First-principles data

With GGA-PBE, we obtain for P replacing Te in monoclinic Rb2NiTe2 (C2/m, no. 12) (site fraction 1/14) a lattice constant a of 9.027 Å, a lattice constant b of 10.87 Å, a lattice constant c of 3.901 Å, a mean distance from the doped site to its 2 nearest neighbours of 2.220 Å and a change in volume per atom of -1.037 %.

Calculations on the (11-20) surface of In2PSb (R3m) (6.6 Å film) with GGA-PBEsol yield an ionization energy of 4.9 eV.

Calculations on a (110) slab of B2 TiRu (slab thickness = 10.8 Å) with vdW-DF-cx yield a work function of 4.6 eV.

With optB88-vdW, we obtain for a sheet of PtPBr (P3m1) (2 layers) (remark: doubtful: it includes the strain energy of another functional's geometry) a cleavage energy of 0.3 J/m2.

With PW91, we obtain for a thin (100)-oriented layer of TiSi (titanium monosilicide) (approx. thickness 10 Å, Al instead of the outermost Si) a work function of 3.3 eV.

With PBE+D3, we obtain for Sn replacing Sb in hexagonal Ca4Sb2Se (P-6m2, no. 187) (25% Sn doping) a net spin moment of the cell of 1 μB and a largest spin moment on one atom of 0.315 μB.

Calculations on monoclinic Ge2Sb2Se2S3 (Cm, no. 8) with GGA-PBE (remark: doubtful: it includes the strain energy of another functional's geometry) yield a formation energy of -0.2 eV/atom.

With GGA-PBEsol, we obtain for ilmenite cadmium metatitanate a density of 5.873 g/cm³, a mean distance to the nearest neighbour of 1.950 Å, a lattice constant a of 5.242 Å, a lattice constant c of 14.85 Å and a mean distance from Cd to its 6 nearest neighbours of 2.315 Å. When it is measured, the density is 5.8 g/cm³ (ilmenite) and a = 5.248, c = 14.906 Å (ilmenite, low-temperature form).

With r²SCAN, we obtain for the (110) surface of NiRu (P4/mmm) (9.0 Å film) (remark: doubtful: it includes the strain energy of another functional's geometry) a surface energy of 2.8 J/m2.

Calculations on a (100) slab of alpha-rubidium tetrafluoroaluminate (P4/mbm, no. 127) (slab thickness = 10.4 Å) with GGA-PBE yield an ionization energy of 7.4 eV.

Calculations on the (100) surface of ZnCl2 (Pna21) (6.4 Å film) with GGA-PBEsol yield an electron affinity of 3.0 eV.

Calculations on GaAl2InO6 (R3) with HSE06@PBE yield a computed widest gap near the Fermi level of 4.944 eV and a computed gap between filled and empty levels of 4.944 eV.

Calculations on Bi replacing S (site 2 of 3) in trigonal WMoS3Se (P3m1, no. 156) (8.33% Bi doping) with r²SCAN+rVV10 yield a net spin moment of the cell of 1 μB and a largest spin moment on one atom of 0.229 μB.

With LDA, we obtain for a nanosheet of orthorhombic Ti2N2ClBr (Pmm2, no. 25) (3L) (remark: doubtful) an electron affinity of 5.8 eV.

With PW91, we obtain for a (001) slab of monoclinic CoNiSi2 (P2_1, no. 4) (slab thickness = 13.3 Å) a density of states within about 0.2 eV of the Fermi level of 0.472 states/eV per atom.

Calculations on monoclinic Sc3AlIn2N6 (C2/m, no. 12) with vdW-DF-cx (remark: doubtful: it includes the strain energy of another functional's geometry) yield an energy of mixing from ScInN2 and ScAlN2 in the C2/m structure of 10.85 meV/atom.

Calculations on orthorhombic TiMoTe4 (Pmn2_1, no. 31) with LDA (remark: doubtful: it includes the strain energy of another functional's geometry) yield a formation energy of -0.4 eV/atom.

Calculations on a nanosheet of monoclinic InGaSe2 (Pm, no. 6) (layer number N = 1) with LDA yield an ionization energy of 6.0 eV.

With r²SCAN+rVV10, we obtain for a neutral S interstitial in NbSnS2Se2 (P3m1) (24-atom cell, from the pure elements) (remark: doubtful: it includes the strain energy of another functional's geometry) a formation energy of 1.5 eV.

With HSEsol, we obtain for a (0001) slab of rhombohedral Fe2O3 (diiron trioxide) (R-3c, no. 167) (slab thickness = 8.9 Å) a net magnetic moment of 1.2 μB/atom.

Calculations on a neutral vacant Ru site (site 1 of 2) in orthorhombic TiRu2IrO8 (Cmm2, no. 35) (24-atom cell, chemical potentials of the pure elements) with LDA yield a formation energy of 4.2 eV.

With PET-OMat-S (machine-learned potential), we obtain for orthorhombic SrHfRu2Ge2 (Pmn2_1, no. 31) a volume of 19 Å³/atom.

With PBEsol+D3(BJ), we obtain for a thin (110)-oriented layer of InSb (indium monoantimonide) (approx. thickness 14 Å, P instead of the outermost Sb) an electron affinity of 4.2 eV.

Calculations on Fe replacing Al in tetragonal CoAl (cobalt monoaluminide) (P4/mmm, no. 123) (biaxial ε∥ = -0.5% on (001), doping level 1/16) with GGA-PBE yield a substitution energy of 1.4 eV.